Compound	Case	Functional	Distance from the S atom to its nearest neighbour, Y (charge -1) [Å]	Displacement of the S atom from the lattice site (charge -1) [Å]	Distance from the S atom to its nearest neighbour, Y (charge -2) [Å]	Displacement of the S atom from the lattice site (charge -2) [Å]	Distance from the S atom to its nearest neighbour, Y (charge -3) [Å]	Displacement of the S atom from the lattice site (charge -3) [Å]
trigonal YOF	S incorporated on the O sublattice	DD-RSH-CAM	2.51	0.34	2.53	0.36	2.54	0.39